First-principles data

* ordered HgGaSe1.5Te0.5 (R3m, no. 160), at the lattice parameters of In2Ga2Se3Te: r2SCAN+D3(BJ) average distance from each atom to its closest neighbor 2.524 Å, mean Hg-site bond distance (CN = 4) 2.625 Å